| Formula | Symmetry | Case | Method | Remark | Defect formation energy [eV] |
|---|---|---|---|---|---|
| MoTiSe2Te2 | P3m1, no. 156 | neutral Te(Se) center (next to 3 Mo), 24-atom cell, from the pure elements | r2SCAN+rVV10 | doubtful: it includes the strain energy of another functional's geometry | 0.6 |